Task: estimate the PET-OMat-S+D3(BJ) (machine-learned potential) result for wurtzite cadmium sulfide (space group P63mc, No. 186) (+2.25% shear strain between [0001] and [1-100]).
Answer: energy relative to the unstrained cell 0.529 meV/atom and shear stress 0.314 GPa

Task: estimate the SevenNet-0 (machine-learned potential) result for Ba2RuInO6 (space group Fm-3m, No. 225) (+1.5% biaxial strain in the (111) plane, other dimensions held) (remark: not the ground state; without LO-TO splitting).
Answer: highest zone-center phonon 667 cm-1

Q: What does r²SCAN give for CaRuZn (space group Imma, No. 74)?
A: The volume is 18.0 Å³/atom.

Task: estimate the r²SCAN+rVV10 result for ScTiCo4 (space group F-43m, No. 216).
Answer: volume 12.3 Å³/atom

Task: estimate the PET-OMat-S (machine-learned potential) result for Ti3VC2N2 (space group R-3m, No. 166).
Answer: volume 9.7 Å³/atom

Task: estimate the PBEsol result for Ga5AlP4Sb2 (space group Pmm2, No. 25) (-1.5% biaxial strain in the (001) plane) (remark: without LO-TO splitting).
Answer: highest zone-center phonon 419 cm-1

Task: estimate the r²SCAN result for Cs2ThCl4IBr (space group Cm, No. 8).
Answer: density 4.078 g/cm³, mean distance to the nearest neighbour 2.974 Å, lattice constant a 14.13 Å, lattice constant b 7.777 Å, lattice constant c 6.274 Å and β of the conventional cell 91.72 °

Q: What does HSE06 give for CdBe5S5Se (space group P3m1) (remark: doubtful)?
A: The electron effective mass is 0.85 m_e.

Task: estimate the PBEsol result for Cs2ScInBr6 (space group R-3, No. 148) (remark: doubtful).
Answer: electron effective mass 1.00 m_e

Task: estimate the HSE06 result for Heusler MnCo2Sn (+2.25% shear strain between [110] and [001]) (remark: doubtful; without LO-TO splitting).
Answer: highest zone-center phonon 237 cm-1

Task: estimate the LDA result for chalcopyrite copper gallium sulfide (space group I-42d, No. 122).
Answer: computed smallest direct gap 0.699 eV
As measured, it has a band gap of 2.43 eV (chalcopyrite, direct).

Q: What does TM give for GaAlPN (space group Pmm2, No. 25) (remark: doubtful: the cell isn't fully relaxed)?
A: The density of states within about 0.2 eV of the Fermi level is 0.063 states/eV per atom.